First-principles data

Formula, System, Theory, Remark, Result
aqueous cleavage of the Si-N bond of Si(NH2)3-NH2 (a cluster model of silicon nitride) by acetic acid, "3 additional explicit H₂O, etchant at 1 mol L⁻¹, associative reaction path", r²SCAN-D4/SMD//B3LYP-D4, this method missed its lab check; the change with temperature is unreliable; ωB97M-V's Si-N barriers are far below those from measured etch rates, log10(k_Eyring/s⁻¹) per bond at 80 °C with 1 mol/L etchant 9.2
first transition state in the aqueous cleavage of the Si-N bond of Si(NH2)F2-N(SiH3)2 (a cluster model of silicon nitride) by F⁻, "3 further explicit waters, etchant at 1 mol/L, associative path; at this point: Si-F forms", ωB97M-V/SMD//B3LYP-D4, -, Si-N WBO (bond to leaving group) 0.79; IAO charge on the central Si atom 1.95 e; IAO charge on the leaving N -1.34 e
reaction MoOCl3(g) + 8/3 SiH(CH3)3(g) → Mo(s) + 7/3 SiCl(CH3)3(g) + 1/3 SiCl2(g) + CO(g) + 17/6 H2(g), -, RPBE//rev-vdW-DF2, "this method missed its lab check, putting depositions too far uphill", "ΔEel for the reaction 0.92 eV; Gibbs reaction energy at 200 °C, all gases at 1 bar each -0.88 eV; Gibbs reaction energy at 300 °C, all gases at 1 bar each -1.18 eV; Gibbs reaction energy at 400 °C, all gases at 1 bar each -1.48 eV"
β-Si3N4(0001) with surface densities of 6.0 nm⁻² for NH2 and 6.0 nm⁻² for NH, "band of the bend of NH bonded to two Si (mixed with the antisymmetric Si-N stretch of NH bonded to two Si; one mode per cell) at the reacting site after the step N-H* + Hf(NEtMe)4 → N-Hf(NEtMe)3* + HNEtMe, 1.5 nm² surface cell", PBEsol, such values missed their lab check in r2SCAN+rVV10; the product may have lower forms, harmonic frequency 1114 cm⁻¹